Simulation summary

formula  system  theory  remark  min(apc, bpc, cpc) [Å]  length of the middle pseudocubic axis [Å]  longest cell edge in the pseudocubic setting [Å]
non-polar orthorhombic (Pbcn) HfO2 with Y on 6.25% of the cation sites and compensating vacancies on 1.56% of the O sites, with the dopants filling adjacent cation planes in turn, normal to the polar phase's c axis  stress-free, Hf30Y2O63 cell  DFT (PBEsol)  -  4.953  5.199  5.661
non-polar orthorhombic HfO2 (space group Pbcn) co-doped with 6.25 cat.% Ba and 12.5 cat.% Nb  σ = 0, single SQS configuration, Hf26Nb4Ba2O64  DFT-LDA  not checked against measurements  4.918  5.160  5.576
non-polar Pbcn phase of HfO2 with 12.5% of the cations replaced by Ti  +2% biaxial strain relative to the polar phase's (111) plane, lowest-energy orientation for this phase, one Hf28Ti4O64 SQS cell  r²SCAN+rVV10  not checked against measurements  4.953  5.134  5.507
tetragonal (P42/nmc) Hf0.25Zr0.75O2 with Mg on 6.25% of the cation sites and compensating vacancies on 3.12% of the O sites  stress-free, one quasi-random Zr23Hf7Mg2O62 cell  DFT (PBEsol)  not checked against measurements  5.064  5.070  5.143